Simulation summary

Formula & Symmetry & Case & Method & Work function [eV] \\
\hline
(110)-oriented KBaRhMoO$_6$ surface & No. 216 & - & r2SCAN meta-GGA & 5.2 \\
(111)-oriented MnFe$_5$Al$_2$ surface & No. 115 & - & r2SCAN meta-GGA & 4.2 \\
PdIrO4 & P2/m & (10-1) surface & r2SCAN meta-GGA & 6.9 \\
(112)-oriented ReCoB surface & No. 62 & no spin & r2SCAN meta-GGA & 5.1 \\
LuHf2Os6 & R-3m & (10-17) surface & r2SCAN meta-GGA & 4.3 \\
(101)-oriented Y$_2$Co$_2$BeSi surface & No. 12 & - & r2SCAN meta-GGA & 2.4 \\
Sc6SiSe5 & C2/m & (131) surface & r2SCAN meta-GGA & 3.1 \\
(101)-oriented Pr$_2$Ru$_3$Ge$_5$ surface & No. 128 & - & r2SCAN meta-GGA & 3.5 \\
(331)-oriented AcSn$_3$ surface & No. 221 & - & r2SCAN meta-GGA & 3.5 \\
(001)-oriented TiSi2-type TiGe$_2$ surface & - & - & DFT (PBEsol) & 4.1 \\
(211)-oriented Rh$_2$GaAl surface & No. 225 & - & r2SCAN meta-GGA & 4.5 \\
(130)-oriented Ho$_3$Ga$_5$ surface & No. 63 & - & r2SCAN meta-GGA & 3.7 \\
(013)-oriented HfNiAl surface & No. 74 & no spin & r2SCAN meta-GGA & 4.0 \\
(211)-oriented CsCl-type VMn surface & - & - & r2SCAN meta-GGA & 3.9 \\
Ti6Ru6OsAl & R-3 & (14-50) surface & r2SCAN meta-GGA & 4.6 \\
Mn3Ga4 & C2/m & (010) surface & r2SCAN meta-GGA & 4.4 \\